[HSE06] hexagonal AuAg5 [P-62m], (10-10) slab, 12.9 Å thick (remark: doubtful: it includes the strain energy of another functional's geometry): surface energy σ = 0.88 J/m²
[r2SCAN] MgHg2S3 [Cmc21], (100) surface, 12.3 Å film: surface energy σ = 0.23 J/m²